DFT results

crystal & symmetry & system & functional & remark & formation energy [eV] \\
\hline
phenacite-type trigermanium tetranitride & - & neutral N-site vacancy (site 1 of 2), 28-atom host supercell, Ge-rich regime & DFT-PBEsol & - & 2.5 \\
eskolaite (chromic oxide) & - & neutral Cr-site vacancy, 40-atom host supercell, Cr-rich regime & r²SCAN+rVV10 & doubtful: it includes the strain energy of another functional's geometry & 6.3 \\
TiSiC₂ & P3m1 & neutral Ti antisite on the Si site (site 1 of 2), 32-atom cell, μ_i = μ_i(pure element) & DFT (LDA) & doubtful: it includes the strain energy of another functional's geometry & 0.3 \\
AlSi₂TaO₈ & I4̄m2 & neutral native O interstitial, 24-atom cell, μ_i = μ_i(pure element) & LAK & doubtful: it includes the strain energy of another functional's geometry & 2.7 \\
Pb₃SiC₂ & - & neutral Si-site vacancy in a sheet, 24-atom cell, μ_i = μ_i(pure element) & MACE-MPA-0 (machine-learned potential) & - & 1.2 \\
In₃GaTeSe₃ & P3m1 & neutral Ga antisite on the Te site, 32-atom cell, μ_i = μ_i(pure element) & DFT (LDA) & doubtful: it includes the strain energy of another functional's geometry & 2.0 \\
niobium manganese cobalt antimonide (Nb₂MnCoSb₂) & R3m & neutral Mn antisite on the Co site, 24-atom cell, μ_i = μ_i(pure element) & DFT-PBE & - & 1.1 \\
perovskite potassium trifluoromagnesate & - & neutral K-site vacancy, 40-atom cell, μ_i = μ_i(pure element) & DFT (LDA) & doubtful & 7.3 \\
Ba3N & P-31m & neutral Ba vacancy, 24-atom cell, Ba-rich & MACE-MPA-0 (machine-learned potential) & - & 0.7 \\
magnesium indium aluminum oxide (MgInAlO₄) & R3m & neutral Mg antisite on the Al site, 28-atom cell, μ_i = μ_i(pure element) & DFT-PBEsol & - & 3.1 \\
A-lanthanum(III) oxide & - & neutral O-site vacancy (4-fold site), 30-atom host supercell, O-rich regime & DFT-PBE & - & 6.4 \\
ordered Sc₀.₈₇₅Al₀.₁₂₅N & Cmmm & neutral Sc-site vacancy (site 2 of 3), 32-atom cell, μ_i = μ_i(pure element) & DFT-r2SCAN & doubtful: it includes the strain energy of another functional's geometry & 9.9 \\
strontium platinum gold arsenide (Sr₄Pt₃AuAs₄) & Pmm2 & neutral As-site vacancy (site 3 of 4), 24-atom cell, μ_i = μ_i(pure element) & PET-MAD-S 1.6 (machine-learned potential) & - & 2.7 \\
α-Ga4GeO8 & C2/m & neutral O vacancy (next to 2 Ga and 1 Ge), 26-atom cell, from the pure elements & DFT-PBE & - & 4.3 \\
ReSTe & I-4m2 & neutral Te vacancy, 24-atom cell, from the pure elements & DFT-PBE & - & 2.2 \\
Sb₄SSe₂Te₃ & - & neutral Te antisite on the Se site (6-fold site) in a sheet, 20-atom cell, μ_i = μ_i(pure element) & PBE+D3(BJ) & doubtful: it includes the strain energy of another functional's geometry & 0.4 \\
dilithium oxide & Fm3̄m & neutral O-site vacancy, 48-atom host supercell, Li-rich regime & DFT-PBE & doubtful: it includes the strain energy of another functional's geometry & 1.2 \\
ScYSi2O7 & C2 & neutral Li interstitial, 33-atom cell, from the pure elements & DFT-r2SCAN & - & 1.5 \\
hafnium zirconium titanium nitride (HfZr₂TiN₄) & R3m & neutral Zr-site vacancy (site 1 of 2), 32-atom cell, μ_i = μ_i(pure element) & DFT-PBE & - & 2.3 \\
Cd6Se5Te & R3 & neutral Te interstitial, 24-atom cell, from the pure elements & DFT-PBEsol & - & 1.9 \\
In7Bi & P-6m2 & neutral In vacancy (site 1 of 3), 24-atom cell, In-rich & DFT-PBEsol & - & 0.4 \\
ZrBr3 & P63/mcm & neutral Br vacancy, 24-atom cell, Zr-rich & PBE+D3(BJ) & - & 1.8 \\
cobalt nickel silicide (CoNiSi₄) & P4/mmm & neutral Ni-site vacancy, -2% biaxial (001) strain, 24-atom supercell, elemental reference states & RPBE & doubtful: it includes the strain energy of another functional's geometry & 2.1 \\
Ga₂Te₂S & Cc & neutral Ga-site vacancy (next to 2 S and 2 Te), 40-atom cell, μ_i = μ_i(pure element) & DFT-r2SCAN & doubtful: it includes the strain energy of another functional's geometry & 2.6 \\
Hf2ZrSe6 & R-3 & neutral Zr interstitial, 36-atom cell, from the pure elements & optB86b-vdW & doubtful: it includes the strain energy of another functional's geometry & -1.3 \\
HfZrC2 & R-3m & neutral C vacancy, 28-atom cell, from the pure elements & DFT-r2SCAN & - & 1.5 \\
C15 YIr₂ & Fd3̄m & neutral Y-site vacancy, 24-atom host supercell, Ir-rich regime & PET-OMAD-S (machine-learned potential) & - & 1.4 \\
ordered Be₅Hf₀.₅Zr₀.₅ & P6/mmm & neutral Be-site vacancy (site 3 of 3), 36-atom cell, μ_i = μ_i(pure element) & r²SCAN+SOC & doubtful: it includes the strain energy of another functional's geometry & 2.7 \\
ordered MoS₁.₅Te₀.₅ & P3m1 & neutral Mo-site vacancy (next to 3 S and 3 Te), 24-atom cell, μ_i = μ_i(pure element) & PET-OMat-S+D3(BJ) (machine-learned potential) & - & 3.8 \\
ordered HgS₀.₅Te₀.₅ & P4̄m2 & neutral Te antisite on the Hg site, -0.5% biaxial (001) strain, 32-atom supercell, elemental reference states & DFT-r2SCAN & doubtful: it includes the strain energy of another functional's geometry & 1.7 \\
cadmium manganese telluride (CdMnTe₂) & Cm & neutral Te-site vacancy (next to 3 Cd and 1 Mn), 32-atom cell, μ_i = μ_i(pure element) & DFT-PBEsol & - & 2.4 \\
MnS & R-3m & neutral Mn vacancy, 28-atom cell, Mn-rich & DFT-PBEsol & - & 0.6 \\